We ran rev-vdW-DF2 on an ordered monolayer of the amine C18H39N (R-NH2 → RNH2*, R = octadecyl) on bare (111)-oriented copper surface (Γ = 5.21 molecules nm⁻², 2/cell) (remark: this kind of calculation missed its lab check; such changes were mostly too negative) and found that its coating-induced work function change is -2.97 eV.